Computed values

Q: What does r²SCAN+rVV10 give for NaTlZnCl4 (P21/m, monoclinic)?
A: The electric field gradient V_zz at Na is -0.49 ×10²¹ V/m², the asymmetry parameter of the electric field gradient at Na is 0.61, the Na quadrupolar coupling constant C_Q (absolute value) is 1.22 MHz, the highest nuclear quadrupole resonance frequency of sodium is 0.648 MHz, the electric field gradient V_zz at Tl is -6.65 ×10²¹ V/m² and the asymmetry parameter of the electric field gradient at Tl is 0.01.

Q: What does r²SCAN give for Zr2Ir2Al (Immm, orthorhombic)?
A: The electric field gradient V_zz at Zr is -3.53 ×10²¹ V/m², the asymmetry parameter of the electric field gradient at Zr is 0.60, the Zr quadrupolar coupling constant C_Q (absolute value) is 15.0 MHz, the highest nuclear quadrupole resonance frequency of zirconium is 4.24 MHz, the electric field gradient V_zz at Al is 4.95 ×10²¹ V/m² and the asymmetry parameter of the electric field gradient at Al is 0.66.

Task: estimate the r²SCAN result for Mn4FeRh5 (P4/mmm).
Answer: electric field gradient V_zz at Fe 0.49 ×10²¹ V/m² and asymmetry parameter of the electric field gradient at Fe 0.00

Task: estimate the r²SCAN+rVV10 result for Co2SeS (P2, monoclinic).
Answer: electric field gradient V_zz at Se -4.56 ×10²¹ V/m², asymmetry parameter of the electric field gradient at Se 0.26, electric field gradient V_zz at S -3.31 ×10²¹ V/m², asymmetry parameter of the electric field gradient at S 0.23, S quadrupolar coupling constant C_Q (absolute value) 5.56 MHz and highest nuclear quadrupole resonance frequency of sulfur 2.80 MHz

Q: What does r²SCAN give for LaNi3Cu2 (Cmmm, orthorhombic)?
A: The electric field gradient V_zz at La is 7.10 ×10²¹ V/m², the asymmetry parameter of the electric field gradient at La is 0.17, the La quadrupolar coupling constant C_Q (absolute value) is 35.4 MHz, the highest nuclear quadrupole resonance frequency of lanthanum is 7.56 MHz, the electric field gradient V_zz at Cu is 5.73 ×10²¹ V/m² and the asymmetry parameter of the electric field gradient at Cu is 0.85.

Q: What does r²SCAN give for SrAg10Zn2 (Fmmm, orthorhombic)?
A: The electric field gradient V_zz at Zn is -2.74 ×10²¹ V/m², the asymmetry parameter of the electric field gradient at Zn is 0.83, the Zn quadrupolar coupling constant C_Q (absolute value) is 8.07 MHz and the highest nuclear quadrupole resonance frequency of zinc is 2.20 MHz.

Q: What does r²SCAN give for YHf2B6 (P6/mmm, hexagonal)?
A: The electric field gradient V_zz at Y is 2.07 ×10²¹ V/m², the asymmetry parameter of the electric field gradient at Y is 0.00, the electric field gradient V_zz at Hf is 10.1 ×10²¹ V/m², the asymmetry parameter of the electric field gradient at Hf is 0.00, the Hf quadrupolar coupling constant C_Q (absolute value) is 820 MHz and the highest nuclear quadrupole resonance frequency of hafnium is 176 MHz.

Q: What does r²SCAN+rVV10 give for Rb2ZrTe3 (C2/c, monoclinic)?
A: The electric field gradient V_zz at Rb is 3.52 ×10²¹ V/m², the asymmetry parameter of the electric field gradient at Rb is 0.24, the Rb quadrupolar coupling constant C_Q (absolute value) is 11.4 MHz, the highest nuclear quadrupole resonance frequency of rubidium is 5.73 MHz, the electric field gradient V_zz at Zr is -2.52 ×10²¹ V/m² and the asymmetry parameter of the electric field gradient at Zr is 0.32.

Q: What does r²SCAN give for Y3MgNi (P21/m, monoclinic)?
A: The electric field gradient V_zz at Mg is 0.25 ×10²¹ V/m², the asymmetry parameter of the electric field gradient at Mg is 0.73, the Mg quadrupolar coupling constant C_Q (absolute value) is 1.21 MHz, the highest nuclear quadrupole resonance frequency of magnesium is 0.335 MHz, the electric field gradient V_zz at Ni is -8.75 ×10²¹ V/m² and the asymmetry parameter of the electric field gradient at Ni is 0.59.

Task: estimate the r²SCAN result for TaNbGa2 (Pmc21).
Answer: electric field gradient V_zz at Ta -6.53 ×10²¹ V/m², asymmetry parameter of the electric field gradient at Ta 0.94, Ta quadrupolar coupling constant C_Q (absolute value) 500 MHz, highest nuclear quadrupole resonance frequency of tantalum 97.1 MHz, electric field gradient V_zz at Nb -2.83 ×10²¹ V/m² and asymmetry parameter of the electric field gradient at Nb 0.80

Task: estimate the r²SCAN result for Zr3Zn2In (P4/mmm).
Answer: electric field gradient V_zz at Zn -2.35 ×10²¹ V/m², asymmetry parameter of the electric field gradient at Zn 0.00, Zn quadrupolar coupling constant C_Q (absolute value) 6.93 MHz, highest nuclear quadrupole resonance frequency of zinc 2.08 MHz, electric field gradient V_zz at In -11.0 ×10²¹ V/m² and asymmetry parameter of the electric field gradient at In 0.00

Q: What does r²SCAN+U give for RaCuAmO2(BO3) (P4bm, tetragonal)?
A: The electric field gradient V_zz at B is 2.75 ×10²¹ V/m², the asymmetry parameter of the electric field gradient at B is 0.01, the B quadrupolar coupling constant C_Q (absolute value) is 2.70 MHz and the highest nuclear quadrupole resonance frequency of boron is 1.35 MHz.

Task: estimate the r²SCAN result for Rh2IrTe6 (C2/m, monoclinic).
Answer: electric field gradient V_zz at Rh -3.11 ×10²¹ V/m² and asymmetry parameter of the electric field gradient at Rh 0.75

Task: estimate the r²SCAN+rVV10 result for RbPbGaTe3 (Cmcm, orthorhombic).
Answer: electric field gradient V_zz at Ga -6.63 ×10²¹ V/m², asymmetry parameter of the electric field gradient at Ga 0.45, Ga quadrupolar coupling constant C_Q (absolute value) 27.4 MHz and highest nuclear quadrupole resonance frequency of gallium 14.2 MHz

Q: What does r²SCAN+rVV10 give for C14H12InN5O8 (Aea2, orthorhombic)?
A: The electric field gradient V_zz at In is -7.00 ×10²¹ V/m², the asymmetry parameter of the electric field gradient at In is 0.10, the In quadrupolar coupling constant C_Q (absolute value) is 131 MHz and the highest nuclear quadrupole resonance frequency of indium is 21.7 MHz.

Task: estimate the r²SCAN result for CaYPt2Ga2 (P-3m1, trigonal).
Answer: electric field gradient V_zz at Ga 16.2 ×10²¹ V/m², asymmetry parameter of the electric field gradient at Ga 0.00, Ga quadrupolar coupling constant C_Q (absolute value) 66.8 MHz and highest nuclear quadrupole resonance frequency of gallium 33.4 MHz

Task: estimate the r²SCAN+rVV10 result for La8Bi4AsTe3 (R-3m, rhombohedral).
Answer: electric field gradient V_zz at As -1.17 ×10²¹ V/m², asymmetry parameter of the electric field gradient at As 0.00, As quadrupolar coupling constant C_Q (absolute value) 8.77 MHz, highest nuclear quadrupole resonance frequency of arsenic 4.39 MHz, electric field gradient V_zz at Te -2.48 ×10²¹ V/m² and asymmetry parameter of the electric field gradient at Te 0.29

Q: What does r²SCAN give for YNiAl (Pbcm, orthorhombic)?
A: The electric field gradient V_zz at Y is -4.13 ×10²¹ V/m², the asymmetry parameter of the electric field gradient at Y is 0.58, the electric field gradient V_zz at Ni is -1.53 ×10²¹ V/m², the asymmetry parameter of the electric field gradient at Ni is 0.63, the Ni quadrupolar coupling constant C_Q (absolute value) is 5.98 MHz and the highest nuclear quadrupole resonance frequency of nickel is 3.18 MHz.

Q: What does r²SCAN give for Pd8In2As (P4/mmm)?
A: The electric field gradient V_zz at As is -0.57 ×10²¹ V/m², the asymmetry parameter of the electric field gradient at As is 0.00, the As quadrupolar coupling constant C_Q (absolute value) is 4.28 MHz and the highest nuclear quadrupole resonance frequency of arsenic is 2.14 MHz.

Q: What does r²SCAN give for VRu3 (P63/mmc, hexagonal)?
A: The electric field gradient V_zz at V is -1.69 ×10²¹ V/m², the asymmetry parameter of the electric field gradient at V is 0.00, the V quadrupolar coupling constant C_Q (absolute value) is 2.12 MHz, the highest nuclear quadrupole resonance frequency of vanadium is 0.455 MHz, the electric field gradient V_zz at Ru is 1.23 ×10²¹ V/m² and the asymmetry parameter of the electric field gradient at Ru is 0.70.

Q: What does r²SCAN give for PbBeSi2O6 (C2/c, monoclinic)?
A: The electric field gradient V_zz at Pb is 34.7 ×10²¹ V/m², the asymmetry parameter of the electric field gradient at Pb is 0.16, the electric field gradient V_zz at Be is -0.177 ×10²¹ V/m², the asymmetry parameter of the electric field gradient at Be is 0.08, the Be quadrupolar coupling constant C_Q (absolute value) is 0.227 MHz and the highest nuclear quadrupole resonance frequency of beryllium is 0.114 MHz.

Q: What does r²SCAN give for CeAgNSe (P4/nmm, tetragonal)?
A: The electric field gradient V_zz at Ag is -1.62 ×10²¹ V/m², the asymmetry parameter of the electric field gradient at Ag is 0.00, the electric field gradient V_zz at Ce is 15.9 ×10²¹ V/m², the asymmetry parameter of the electric field gradient at Ce is 0.00, the electric field gradient V_zz at N is 0.45 ×10²¹ V/m² and the asymmetry parameter of the electric field gradient at N is 0.00.

Task: estimate the r²SCAN+rVV10 result for BaIn2Te4 (Cccm, orthorhombic).
Answer: electric field gradient V_zz at Ba 3.02 ×10²¹ V/m², asymmetry parameter of the electric field gradient at Ba 0.77, Ba quadrupolar coupling constant C_Q (absolute value) 17.2 MHz, highest nuclear quadrupole resonance frequency of barium 9.41 MHz, electric field gradient V_zz at In -2.86 ×10²¹ V/m² and asymmetry parameter of the electric field gradient at In 0.56

Q: What does r²SCAN give for Hf5Rh6In (Immm, orthorhombic)?
A: The electric field gradient V_zz at In is -3.41 ×10²¹ V/m², the asymmetry parameter of the electric field gradient at In is 0.10, the In quadrupolar coupling constant C_Q (absolute value) is 63.7 MHz and the highest nuclear quadrupole resonance frequency of indium is 10.6 MHz.